1. rhombohedral FeAu6HgBi4Sb12 [R-3]: r2SCAN shear modulus 25 GPa, Young's modulus 67 GPa
2. monoclinic Mg3Zn5Pt4O16 [P2]: the study of doping limits (r2SCAN, against HSE06's band edges) n-type doping limit below the conduction-band bottom 1.19 eV, p-type doping limit above the valence-band top 0.89 eV, lower doping limit 0.89 eV
3. triclinic Au4Sb4P8IF47 [P1]: HSE06+D3 theoretical band gap 4.1 eV
4. monoclinic NaLiRh5CuAu4In20(100) surface [Cm]: RPBE adsorption energy of O by RPBE 0.26 eV, adsorption energy of CO by RPBE -1.35 eV, adsorption energy of O less that of CO by RPBE 1.60 eV
5. cubic NiGa2(111) surface [Fm-3m], no spin: r2SCAN work function 4.3 eV
6. orthorhombic Pb2InTe2I [Cmcm]: r2SCAN+rVV10 shear modulus 12 GPa, Young's modulus 31 GPa
7. rhombohedral Cu2Mn4Ta4O15 [R-3c]: r2SCAN+U largest atomic moment 4.14 μB, magnetisation 0.00 T, lead of parallel spins over the best other order -22 meV per magnetic atom
8. hexagonal niobium monophosphide(10-10) surface [P63/mmc]: r2SCAN surface energy 1.7 J/m²
9. monoclinic Ca4SnGe [P21/m]: r2SCAN formation energy -0.7 eV per atom
10. ZnWN2 [P63mc], (10-13) surface: r2SCAN surface energy 2.3 J/m²
11. Li4CaW3O12 [P2/c]: r2SCAN formation energy -2.5 eV per atom
12. cubic Ac3Au3Sb4 [I-43d]: HSE06 theoretical band gap 0.9 eV
13. orthorhombic Tl2GaCl9 [C2221]: HSE06 theoretical least direct gap 2.43 eV, theoretical band gap with spin-orbit coupling 2.38 eV
14. cubic Cu3Se(211) surface [I-43d]: r2SCAN (remark: perhaps lowered by a distortion) surface energy 0.3 J/m²
15. tetragonal HgZn6BeTe8 [P-42m]: r2SCAN density 5.91 g/cm³, energy above competing phases 10 meV/atom, cohesive energy 2.45 eV/atom
16. monoclinic rubidium tetrathiotungstate [C2/m]: r2SCAN+rVV10 formation energy -1.1 eV per atom
17. rhombohedral Ca3Bi4Cr2O19 [R-3]: r2SCAN+rVV10 bulk modulus 61 GPa
18. Zr2AlC MAX phase [P63/mmc]: r2SCAN density 5.29 g/cm³, energy above competing phases 47 meV/atom, cohesive energy 6.39 eV/atom, states at Fermi level 0.29 per eV per atom [observed: density = 5.3 g/cm³ (theoretical density from lattice parameters)]
19. wurtzite-derived Zn3MoN4: derived from HSE06, and from the study of doping limits (r2SCAN, against HSE06's band edges) span between the two doping limits 2.37 eV
20. Ti3Sn2O8 [R32]: HSE06 theoretical least direct gap 2.43 eV, theoretical band gap with spin-orbit coupling 2.41 eV
21. TaIr2Ga2 [I4/mmm]: r2SCAN shear modulus 56 GPa, Young's modulus 153 GPa
22. tetragonal Sm2Zr2O5SeS [P4/nmm]: r2SCAN shear modulus 53 GPa, Young's modulus 140 GPa
23. Sr23InW7ReN32 [Cm]: r2SCANh theoretical band gap with spin-orbit coupling 2.43 eV, density 5.46 g/cm³, energy above competing phases 56 meV/atom
24. HfZrSe4 [Pmc21]: HSE06 theoretical band gap 1.1 eV